Computed values

formula	case	method	remark	result
α-Al$_{2}$O$_{3}$	substitutional Mg on the Al site (Mg$_\text{Al}$), charge 0, spin 1/2, about C1 symmetry, nucleus: Al with 6 O at 1.85 to 1.95 Å, 1.94 Å from the atom with the most spin	PBEsol on HSE06 geometries	the isotropic part lacks core polarization	isotropic ²⁷Al hyperfine coupling a -11.0 MHz; axial ²⁷Al hyperfine coupling b (A∥ = a + 2b) 0.53 MHz
slab model of the tetragonal HfO$_{2}$ (112) surface (P42/nmc, free-standing, 8 cation layers)	planes indexed in a 3.6 × 3.6 × 5.2 Å lattice, strained by -1.5% along both in-plane axes, bare surfaces	r2SCAN+rVV10	not checked against measurements; it may have no barrier to the lower form; only metastable	mean bond length of O bound to 2 cations (at the surface) 2.04 Å; mean Bader charge of O bound to 2 cations (at the surface) -1.27 e; mean bond length of O bound to 3 cations (at the surface) 2.10 Å; mean Bader charge of O bound to 3 cations (at the surface) -1.30 e
H atom transfer from adsorbed SiHI to the Si-terminated CoSi$_{2}$(111) surface, leaving SiI*	-	optB88-vdW//rev-vdW-DF2	not checked against measurements	reaction energy (each species adsorbed separately) 0.02 eV
Zn(N(CH3)2)(C2H5) adsorbed on W(110)	-	detailed balance with unit sticking on r2SCAN+rVV10//rev-vdW-DF2	the same calculation in rev-vdW-DF2 missed its lab check on binding energies; some starts fell apart, so it may be short-lived	log10 of the desorption rate constant in s⁻¹ (200 °C) -15.3; log10 of the desorption rate constant in s⁻¹ (300 °C) -9.6; log10 of the desorption rate constant in s⁻¹ (400 °C) -5.5
the gas-phase dissociative ionization e⁻ + GeMe(SiH3) → Ge(SiH3) + CH3⁺ + 2 e⁻	-	r2SCAN-D4//ωB97X-D3(BJ)	not checked against measurements	thermochemical threshold energy at 0 K 12.61 eV
Zr-doped tetragonal HfO$_{2}$ (P42/nmc, 50% cation substitution) with dopants sequentially filling adjacent cation planes perpendicular to the a axis of the polar phase	variable-cell relaxation to zero stress, Hf$_{16}$Zr$_{16}$O$_{64}$ supercell	GGA-PBEsol	not checked against measurements	mean optical permittivity 5.38
tetragonal (P42/nmc) ZrO2 with Ge on 6.25% of the cation sites	clamped to the polar phase's (001) plane at 0% biaxial strain, in its own lowest orientation, one quasi-random Zr30Ge2O64 cell	GGA-PBEsol	the same calculation in r2SCAN+rVV10 missed its lab check	mean static permittivity (at fixed strain) 41.5; static permittivity normal to the film (at fixed strain, with its fourfold axis in the film's plane) 51.6; lowest principal static permittivity (at fixed strain) 19.3; middle principal static permittivity (at fixed strain) 51.6; highest principal static permittivity (at fixed strain) 53.6
m-ZrO$_{2}$	substitutional N on the O site (N$_\text{O}$), charge 0, spin 1/2, on the O site with 3 Zr at a mean 2.09 Å, about C1 symmetry, nucleus: O with 3 Zr at 2.04 to 2.17 Å, 2.79 Å from the atom with the most spin	HSE	this charge is never the stable one; the sign means little, as η is near 1	quadrupole coupling eQVzz/h of ¹⁷O -0.81 MHz; field-gradient asymmetry η 0.93